DFT results

LaMn6CoO12 (C2/m) by PBE+U -> largest on-site spin moment 4.030 μB
MnPt5Ni6 (P4/mmm, #123), +2% isotropic strain within the (001) plane by r²SCAN -> out-of-plane strain normal to (001) -3.150 %
PbZrO3 (Amm2, #38), -2% [010] uniaxial strain by GLLB-SC -> calculated energy gap 4.82 eV
ZnSnBr6, 2D form, in-plane strain: +4%, biaxial by GGA-PBEsol -> calculated energy gap 2.02 eV
AlB2N3 (Fmm2) by rev-vdW-DF2 -> a-axis lattice constant 2.679 Å, lattice constant b 6.761 Å, cell length c 14.34 Å, D_calc 2.317 g/cm^3, average nearest-neighbor distance ⟨dNN⟩ 1.497 Å, shortest B–X distance (X in the first shell) 1.430 Å
HfWTi3C5 (R3m, #160) by GGA-PBEsol -> formation energy per atom -0.76 eV per atom
Ga3Al3P5As (Pmm2, #25) by WC (remark: doubtful) -> average electron effective mass 0.41 m0
InGaTe2 (P63mc, #186) by PBE+D4 -> calculated energy gap 0.15 eV
HfZrS2Se2 (Pm) by WC -> calculated Eg (direct) 0.553 eV
InAlO3 (R3c), +1% biaxial strain in the (10-10) plane by HSE06@PBE -> calculated energy gap 3.74 eV
Pd5TlSe (P4/mmm, #123) by MACE-MPA-0 (machine-learned potential) -> V/N 17.4 Å³/atom
Ga5Al3N8 (Cm), -2.4% biaxial strain in the (001) plane by MACE-MPA-0 (machine-learned potential) -> V/N 10.9 Å³/atom
monoclinic HfO2 (P21/c), +2.4% biaxial strain in the (001) plane by GGA-PBE -> average electron effective mass 1.43 m0
tetragonal GeO2, +3% biaxial strain parallel to (001), zero out-of-plane strain by HSE06@PBE -> calculated Eg (direct) 2.454 eV; vs observed: unstrained GeO2 (rutile, P42/mnm): band gap 4.68 eV
ZnSn2GeO4 (Cm, #8), at 2 gigapascals by rev-vdW-DF2 -> calculated Eg (direct) 1.311 eV
VMoN2 (R-3m) by MACE-MPA-0 (machine-learned potential) -> lowest optical-branch frequency at the BZ center (negative for an imaginary mode) -123.2 cm⁻¹